Computed values

[BEEF-vdW] MgNiSc₂ in P4/mmm (remark: doubtful: the cell and its end members may not have kept one structure): ΔE_mix vs. Pm-3m MgSc and Pm-3m NiSc = 121.2 meV per atom